Calculated properties

Crystal; System; Theory; Remark; Result
solid Mn(C5H4tBu)2; molecular crystal, space group P21/c, 2 formula units per primitive cell; r2SCAN+rVV10//rev-vdW-DF2; the same calculation in rev-vdW-DF2 missed its lab check on differences between like compounds; "static sublimation energy without vibrational contributions 115.9 kJ mol⁻¹; ΔH_sub(298 K) estimated as ΔE_static − 2RT 111.0 kJ mol⁻¹"
solid Ru(tmeda)(acac)2; molecular crystal, SG P-1, 2 f.u./primitive cell; r2SCAN+rVV10//rev-vdW-DF2; the same calculation in rev-vdW-DF2 missed its lab check on differences between like compounds; "static sublimation energy without vibrational contributions 139.0 kJ mol⁻¹; ΔH_sub(298 K) estimated as ΔE_static − 2RT 134.1 kJ mol⁻¹"
sublimation Zr2(thd)2(OiPr)6(s) → Zr2(thd)2(OiPr)6(g); molecular crystal, space group P-1, 1 formula unit per primitive cell, an ordered model of a disordered crystal; rev-vdW-DF2; "this method missed its lab check on differences between like compounds; this functional's sublimation energies depend on the pseudopotentials"; "static sublimation energy without vibrational contributions 196.1 kJ mol⁻¹; molar sublimation enthalpy Δ_subH_m(298 K) 194.4 kJ mol⁻¹; E_coh (relative to isolated molecules at the in-crystal geometry) 207.9 kJ mol⁻¹; intramolecular energy change on going from the crystal conformation to the relaxed gas-phase conformation -11.8 kJ mol⁻¹"
solid Zn(C8H11N2)(Et) (C8H11N2 has SMILES CC(C)N=Cc1ccc[n-]1); molecular crystal, SG P21/c, 4 f.u./primitive cell; rev-vdW-DF2; "this method missed its lab check on differences between like compounds; this functional's sublimation energies depend on the pseudopotentials"; "static sublimation energy without vibrational contributions 105.1 kJ mol⁻¹; ΔH_sub(298 K) estimated as ΔE_static − 2RT 100.1 kJ mol⁻¹; E_coh (relative to isolated molecules at the in-crystal geometry) 116.8 kJ mol⁻¹; intramolecular energy change on going from the crystal conformation to the relaxed gas-phase conformation -11.7 kJ mol⁻¹"
solid In(C7H13N2)(Me)2 (C7H13N2 has SMILES CN=C(C)C=C(C)[N-]C); molecular crystal, space group P21212, hypothetical packing copied from the Al analogue; r2SCAN+rVV10//rev-vdW-DF2; "the same calculation in rev-vdW-DF2 missed its lab check on differences between like compounds; the real compound may be bridged, and far less volatile"; "static sublimation energy without vibrational contributions 104.6 kJ mol⁻¹; molar sublimation enthalpy Δ_subH_m(298 K) 98.0 kJ mol⁻¹"
sublimation Sn2(NEt2)2(Me)4Cl2(s) → Sn2(NEt2)2(Me)4Cl2(g); molecular crystal, SG C2/c, 4 f.u./primitive cell; rev-vdW-DF2; "this method missed its lab check on differences between like compounds; this functional's sublimation energies depend on the pseudopotentials"; "static sublimation energy without vibrational contributions 148.2 kJ mol⁻¹; ΔH_sub(298 K) estimated as ΔE_static − 2RT 143.2 kJ mol⁻¹; E_coh (relative to isolated molecules at the in-crystal geometry) 158.0 kJ mol⁻¹; intramolecular energy change on going from the crystal conformation to the relaxed gas-phase conformation -9.8 kJ mol⁻¹"
solid Sn(C8H21N2Si2)2 (C8H21N2Si2 has SMILES CC(=N[Si](C)(C)C)[N-][Si](C)(C)C); molecular crystal, space group Pbcn, 4 formula units per primitive cell; r2SCAN-D4//rev-vdW-DF2; the same calculation in rev-vdW-DF2 missed its lab check on differences between like compounds; "static sublimation energy without vibrational contributions 122.2 kJ mol⁻¹; ΔH_sub(298 K) estimated as ΔE_static − 2RT 117.2 kJ mol⁻¹; ΔE_disp (D4 part of the static sublimation energy) 92.4 kJ mol⁻¹"
solid Ni(C8H17N4)2 (C8H17N4 has SMILES CN(C)N=CC=N[N-]C(C)(C)C); molecular crystal, SG P-1, 2 f.u./primitive cell; rev-vdW-DF2; "this method missed its lab check on differences between like compounds; this functional's sublimation energies depend on the pseudopotentials"; "static sublimation energy without vibrational contributions 137.0 kJ mol⁻¹; ΔH_sub(298 K) estimated as ΔE_static − 2RT 132.0 kJ mol⁻¹; E_coh (relative to isolated molecules at the in-crystal geometry) 140.8 kJ mol⁻¹; intramolecular energy change on going from the crystal conformation to the relaxed gas-phase conformation -3.8 kJ mol⁻¹"
solid Co(C8H7F3NO2)2 (C8H7F3NO2 has SMILES Cc1nc(C=C([O-])C(F)(F)F)oc1C); molecular crystal, space group P21/c, 4 formula units per primitive cell; PBE0-D4//rev-vdW-DF2; the same calculation in rev-vdW-DF2 missed its lab check on differences between like compounds; "static sublimation energy without vibrational contributions 127.3 kJ mol⁻¹; ΔH_sub(298 K) estimated as ΔE_static − 2RT 122.4 kJ mol⁻¹; ΔE_disp (D4 part of the static sublimation energy) 134.0 kJ mol⁻¹"
solid Hf(C9H13)(C5H5)Cl2 (C9H13 has SMILES CCCCc1ccc[cH-]1); molecular crystal, space group Pna21, 4 formula units per primitive cell, hypothetical packing copied from the Zr analogue; r2SCAN+rVV10//rev-vdW-DF2; the same calculation in rev-vdW-DF2 missed its lab check on differences between like compounds; "static sublimation energy without vibrational contributions 131.7 kJ mol⁻¹; ΔH_sub(298 K) estimated as ΔE_static − 2RT 126.8 kJ mol⁻¹"
solid-to-gas transition of Nb4F20; molecular solid, C2/m, 1 f.u. per primitive cell; PBE0-D4//rev-vdW-DF2; the same calculation in rev-vdW-DF2 missed its lab check on differences between like compounds; "static sublimation energy without vibrational contributions 98.5 kJ mol⁻¹; molar sublimation enthalpy Δ_subH_m(298 K) 93.9 kJ mol⁻¹; ΔE_disp (D4 part of the static sublimation energy) 107.5 kJ mol⁻¹"
solid W(C9H12)(CO)3 (C9H12 has SMILES [CH2-]CCC[c-]1cccc1); molecular crystal, space group P21/c, 4 formula units per primitive cell; r2SCAN+rVV10//rev-vdW-DF2; the same calculation in rev-vdW-DF2 missed its lab check on differences between like compounds; "static sublimation energy without vibrational contributions 115.3 kJ mol⁻¹; ΔH_sub(298 K) estimated as ΔE_static − 2RT 110.3 kJ mol⁻¹"